| formula | system | functional | remark | quadrupole coupling C_Q of ²H [MHz] | field-gradient asymmetry η |
|---|---|---|---|---|---|
| amorphous-phase InGaZnO4 | H atom (neighbours In at 1.89 Å (which has 5 O), In at 1.90 Å (5 O); nearest O at 2.68 and 2.73 Å) at interstitial H (charge -1; as H on metal; nearest metals In at 1.9 Å, In at 1.9 Å, Ga at 2.8 Å, Ga at 2.8 Å and Zn at 3.2 Å) | HSE06 on r2SCAN geometries | such values missed their lab check, which had only other elements; a learned potential made the glass; usually not the lowest form at this charge; includes a lasting rearrangement of the glass | 0.071 | 0.14 |